DFT results

the reaction Al(N(CH3)2)2(acac)* → Al(N(CH3)2)2* + acac* on Al-terminated RuAl(100) (acac: acetylacetonate) was studied in RPBE//rev-vdW-DF2, where its activation barrier from the adsorbed reactant equals 1.75 eV and its energy of the transition state relative to the gas-phase reactant equals 0.61 eV. CH2CCH* → CH2* + CHC* over the Si-terminated (011) facet of IrSi (b < a < c) was studied in rev-vdW-DF2 (remark: this method missed its lab check), where its activation barrier from the adsorbed reactant equals 1.39 eV. Within r²SCAN+rVV10//rev-vdW-DF2, O2* dissociation to 2 O* on Ru(10-15) pre-covered with 8.9 O atoms/nm² (1.35 nm² surface supercell) (remark: the same calculation in rev-vdW-DF2 missed its lab check on clean surfaces' barriers; the layer rearranges into a higher form than its reference, and a lower one may exist; the search may have missed a lower arrangement of the layer) is found to have an activation barrier from the adsorbed reactant of 0.48 eV, a reverse activation barrier from the separately adsorbed products of 2.62 eV and an energy of the transition state less that on the clean surface, both relative to the gas of 1.48 eV. the reaction MoH2Cp2* → MoH2(Cp)* + (Cp)* on Mo(110) precovered with 4.6 NH per nm² (1.75 nm² cell) was studied in RPBE//rev-vdW-DF2, where its activation barrier from the adsorbed reactant equals 0.17 eV and its energy of the transition state relative to the gas-phase reactant equals -1.37 eV. Ti(NH2)Br2* → Ti(NH2)Br* + Br* on N/Ti-terminated TiN(100) was studied in r²SCAN+rVV10//rev-vdW-DF2 (remark: the same calculation in rev-vdW-DF2 missed its lab check), where its activation barrier from the adsorbed reactant equals 0.60 eV. the reaction CHCC* → CHC* + C* on Si-terminated PtSi(011) (axes b < a < c) was studied in rev-vdW-DF2 (remark: this method missed its lab check; the surface itself rearranges), where its activation barrier from the adsorbed reactant equals 2.47 eV. Within optB88-vdW//rev-vdW-DF2, the reaction Co(EtCp)2* → Co(cyclo[C(CHCH3)CHCHCHCH])(EtCp)* + H* on Co(0001) (remark: the same calculation in rev-vdW-DF2 missed its lab check) is found to have an activation barrier from the adsorbed reactant of 0.79 eV and an energy of the transition state relative to the gas-phase reactant of -1.04 eV. the surface reaction OSiO_ads → SiO_ads + O_ads on single-crystal Ir(211) was studied in RPBE//rev-vdW-DF2, where its activation barrier from the adsorbed reactant equals 1.23 eV. Within optB88-vdW//rev-vdW-DF2, the reaction Me-amd* → CH3NC(CH3)NCH2* + H* on Ni-terminated δ-Ni2Si(100) (axes b < a < c) (Me-amd: N,N'-dimethylacetamidinate) (remark: the same calculation in rev-vdW-DF2 missed its lab check) is found to have an activation barrier from the adsorbed reactant of 0.96 eV. Within rev-vdW-DF2, the reaction Al(C2H5)(dmap)* → Al(dmap)* + C2H5* on Al-terminated θ-CuAl2(001) (dmap: 1-dimethylamino-2-propoxide) (remark: this method missed its lab check) is found to have an activation barrier from the adsorbed reactant of 0.51 eV. SiCl4(ads) → SiCl3(ads) + Cl(ads) on Si-terminated tetragonal WSi2(112) was studied in r²SCAN+rVV10//rev-vdW-DF2 (remark: the same calculation in rev-vdW-DF2 missed its lab check; the saddle is mainly another motion than the bond's breaking), where its activation barrier from the adsorbed reactant equals 0.55 eV and its energy of the transition state relative to the gas-phase reactant equals 0.12 eV. the reaction cyclo[CH(SiH2)CHCHCHCH]* → (Cp)* + SiH2* on Sc/Si-terminated ScSi(010) (axes c < a < b) was studied in r²SCAN+rVV10//rev-vdW-DF2 (remark: the same calculation in rev-vdW-DF2 missed its lab check; the program warned about an electronic state), where its activation barrier from the adsorbed reactant equals 0.33 eV. the reaction C2H2* → 2 CH* on Rh(111) precovered with 15.9 Zn per nm² (1.01 nm² cell) was studied in rev-vdW-DF2 (remark: this method missed its lab check on clean surfaces' barriers; the saddle has no imaginary mode on a rigid slab), where its activation barrier from the adsorbed reactant equals 2.31 eV, its reverse activation barrier from the separately adsorbed products equals 0.29 eV and its energy of the transition state relative to the gas-phase reactant equals 1.68 eV. the reaction Al(CH3CH(CH2)CH3)3* → Al(CH3CH(CH2)CH3)2* + CH3CH(CH2)CH3* on Al/Ni-terminated NiAl(110) precovered with 1.8 (Cp) per nm² (1.64 nm² cell) was studied in optB88-vdW//rev-vdW-DF2 (remark: the same calculation in rev-vdW-DF2 missed its lab check on clean surfaces' barriers; an adsorbed state may be short-lived; the saddle has no imaginary mode on a rigid slab; getting through the layer probably has a higher barrier), where its activation barrier from the adsorbed reactant equals 0.15 eV. Within r²SCAN+rVV10//rev-vdW-DF2, COOH(ads) → CO(ads) + OH(ads) on mixed-terminated (Co/Si) CoSi(100) (remark: the same calculation in rev-vdW-DF2 missed its lab check; the saddle is mainly another motion than the bond's breaking; the slab's lower magnetic state isn't used) is found to have an activation barrier from the adsorbed reactant of 0.78 eV. Al(CH3)2Cl2* → Al(CH3)2Cl* + Cl* on Al/Sc-terminated Al3Sc(111) was studied in rev-vdW-DF2 (remark: this method missed its lab check), where its activation barrier from the adsorbed reactant equals 0.10 eV. Within rev-vdW-DF2, Ta(NH3)Br2* → Ta(NH2)Br2* + H* on the N-terminated ε-TaN(10-11) surface (remark: this method missed its lab check) is found to have an activation barrier from the adsorbed reactant of 0.93 eV. the dissociation of adsorbed SiCl2 into adsorbed SiCl and Cl on Ni/Si-terminated NiSi(010) (b < a < c setting) was studied in optB88-vdW//rev-vdW-DF2 (remark: the same calculation in rev-vdW-DF2 missed its lab check; the surface itself rearranges), where its activation barrier from the adsorbed reactant equals 0.41 eV and its energy of the transition state relative to the gas-phase reactant equals -2.20 eV. the elementary step Nb(CO)* → Nb* + CO* on the Si-terminated NbSi2(10-12) slab was studied in optB88-vdW//rev-vdW-DF2 (remark: the same calculation in rev-vdW-DF2 missed its lab check; the surface itself rearranges), where its activation barrier from the adsorbed reactant equals 0.83 eV. CCHCHCHCHC(a) → CHCHCHC(a) + CHC(a) at the Si-terminated Mo3Si(110) surface was studied in RPBE//rev-vdW-DF2, where its activation barrier from the adsorbed reactant equals 1.18 eV. Within r²SCAN+rVV10//rev-vdW-DF2, the reaction CH* → C* + H* on Si-terminated TiSi(210) (axes b < c < a) (remark: the same calculation in rev-vdW-DF2 missed its lab check) is found to have an activation barrier from the adsorbed reactant of 1.58 eV. Within rev-vdW-DF2, the reaction C2H5* → C2H4* + H* on Ni(111) (remark: this method missed its lab check) is found to have an activation barrier from the adsorbed reactant of 0.23 eV. Within optB88-vdW//rev-vdW-DF2, the reaction Al(CH3CH(CH2)CH3)(Me-amd)* → Al(CH3CH(CH2)CH3)* + Me-amd* on Al/Ir-terminated IrAl(110) (Me-amd: N,N'-dimethylacetamidinate) (remark: the same calculation in rev-vdW-DF2 missed its lab check) is found to have an activation barrier from the adsorbed reactant of 0.78 eV. Within rev-vdW-DF2, the reaction SiCl2OH* → SiClOH* + Cl* on Si-terminated tetragonal MoSi2(112) (remark: this method missed its lab check; the saddle has no imaginary mode on a rigid slab) is found to have an activation barrier from the adsorbed reactant of 0.18 eV.